Crystal	Symmetry	System	Functional	Atomic volume [Å³ per atom]
Cd4Se3Te	Cm	-1.2% biaxial strain in the (100) plane	PBEsol	29.3
Cu$_{3}$AgIn$_{5}$	I$\bar{4}$m2, No. 119	-	PET-OMat-S (machine-learned potential)	20.9